Calculated properties

When the reaction Zn(C2H5)2* → Zn(C2H5)* + C2H5* on Mo(110) precovered with 10.7 F per nm² (1.12 nm² cell) is calculated with harmonic transition-state theory on RPBE//rev-vdW-DF2 (remark: the layer rearranges into a higher form than its reference, and a lower one may exist; an adsorbed state may be short-lived; the layer has a lower arrangement that the search missed; no saddle, as the path falls straight to the products; may be too fast, as any rise to the separated fragments isn't counted), the 200 °C forward rate constant, log10(k/s⁻¹) is 8.4, the 300 °C forward rate constant, log10(k/s⁻¹) is 9.0 and the 400 °C forward rate constant, log10(k/s⁻¹) is 9.5.
We ran harmonic transition-state theory on r2SCAN+rVV10//rev-vdW-DF2 on the dissociation of adsorbed HCOOH into adsorbed CHOH and O on CH2CHCH2-precovered Ru(0001) (2.9 CH2CHCH2 per nm²) (1.02 nm² of surface per periodic cell) (remark: the same calculation in rev-vdW-DF2 missed its lab check on clean surfaces' barriers) and found that its 200 °C forward rate constant, log10(k/s⁻¹) is 5.1, its 300 °C forward rate constant, log10(k/s⁻¹) is 6.3 and its 400 °C forward rate constant, log10(k/s⁻¹) is 7.3.
When the dissociation step *SiF(CH3)2 → *SiFCH3 + *CH3 on the (111) facet of Pt is calculated with harmonic transition-state theory on optB88-vdW//rev-vdW-DF2 (remark: the same calculation in rev-vdW-DF2 missed its lab check on barriers), the 200 °C forward rate constant, log10(k/s⁻¹) is 6.7, the 300 °C forward rate constant, log10(k/s⁻¹) is 7.6, the 400 °C forward rate constant, log10(k/s⁻¹) is 8.3 and the log10 kb (s⁻¹ per site, unit coverages) at 300 °C is 3.0.
We ran harmonic transition-state theory on optB88-vdW//rev-vdW-DF2 on the dissociation step *Ir(CH2CH)(C2H4) → *Ir(CH2CH) + *C2H4 on the (100) facet of Ir (remark: the same calculation in rev-vdW-DF2 missed its lab check on barriers; the saddle is mainly another motion than the bond's breaking) and found that its 200 °C forward rate constant, log10(k/s⁻¹) is 4.2, its 300 °C forward rate constant, log10(k/s⁻¹) is 5.5, its 400 °C forward rate constant, log10(k/s⁻¹) is 6.4 and its log10 kb (s⁻¹ per site, unit coverages) at 300 °C is 8.1.
When the reaction Al(CH3CH(CH2)CH3)3I* + Cu* → Al(CH3CH(CH2)CH3)2I* + Cu(CH3CH(CH2)CH3)* on Al/Cu-terminated θ-CuAl2(101) is calculated with harmonic transition-state theory on RPBE//rev-vdW-DF2, the log10 of the forward rate constant in s⁻¹ at 200 °C, per site at unit coverages is 2.3, the log10 of the forward rate constant in s⁻¹ at 300 °C, per site at unit coverages is 4.1 and the log10 of the forward rate constant in s⁻¹ at 400 °C, per site at unit coverages is 5.3.
When the reaction Rh(EtCp)(cod)* → Rh(cyclo[CH2CH2CHCHCH2CHCHCH])(EtCp)* + H* on Rh(211) precovered with 11.2 H per nm² (1.78 nm² cell, cod: 1,5-cyclooctadiene) is calculated with harmonic transition-state theory on rev-vdW-DF2 (remark: this method missed its lab check on clean surfaces' barriers; an adsorbate's ring lies on the surface, and has nearly left its metal; the barrier may be too high, as the path starts above the reactants' lowest state; may be too fast, as any rise to the separated fragments isn't counted), the 200 °C forward rate constant, log10(k/s⁻¹) is 4.2, the 300 °C forward rate constant, log10(k/s⁻¹) is 5.7 and the 400 °C forward rate constant, log10(k/s⁻¹) is 6.8.